First-principles data

a-InGaZnO₄ (cooling rate 270 K/ps), O atom (bonded to 1 In and 2 Ga; 2.93 Å from the defect) at an O vacancy holding two H (charge 0; as two H on metals; the missing O was bonded to 3 Zn; nearest metals Zn at 1.6 Å, Zn at 2.1 Å, Zn at 2.3 Å, Zn at 3.1 Å and In at 3.7 Å)
functional: HSE06 on r2SCAN geometries
remark: such values missed their lab check; a learned potential made the glass
C_Q(¹⁷O): 4.76 MHz